compound & method & remark & result \\
\hline
Y on InAlAs2(110) & DFT-r2SCAN & - & specific interfacial energy -2.82 J m-2 \\
cubic AlAs(110) on a hexagonal WSe$_{2}$(0001) substrate & r2SCAN+rVV10 & - & interface separation energy 0.24 J m-2; shortest interatomic distance across the interface 3.47 Å; interfacial dipole energy 0.01 eV \\
Pm-3m LaMg(111) on I4/mcm Ta5Si3(101) & r2SCAN+rVV10 & - & interface separation energy 2.98 J m-2; shortest interatomic distance across the interface 2.62 Å; contact potential difference Φ(LaMg) − Φ(Ta$_{5}$Si$_{3}$) -1.67 eV \\
tetragonal Sr$_{3}$Ti$_{2}$O$_{7}$(001) contacted by monoclinic CoGe(001) & r2SCAN+rVV10 with HSE06 band edges & this method failed a lab check: a barrier's change between two metals on one substrate & electron barrier height 0.47 eV; hole barrier height 2.98 eV \\
YSi/Si(110) contact, with H segregated at the interface & DFT-r2SCAN & - & specific interfacial energy 0.76 J m-2 \\
tetragonal ZnSiAs$_{2}$(100)/cubic Ge(100), fit 3 & r2SCAN+rVV10 & this method missed its lab check & valence band offset E$_{v}$(ZnSiAs$_{2}$) − E$_{v}$(Ge) -0.36 eV; conduction band offset E$_{c}$(ZnSiAs$_{2}$) − E$_{c}$(Ge) 0.60 eV \\
tetragonal Ca$_{2}$ZnN$_{2}$(001) contacted by orthorhombic TiGe$_{2}$(001) & r2SCAN+rVV10 with HSE06 band edges & this method failed a lab check: a barrier's change between two metals on one substrate & electron barrier height 0.51 eV; hole barrier height 1.09 eV \\
amorphous SiO$_{2}$/largely crystalline HfO$_{2}$ stack with an Ac–Sn oxide layer, 50% Ac and 50% Sn & r2SCAN with HSE06's opening & a learned potential made the glass & computed bandgap (slab calculation) 3.483 eV \\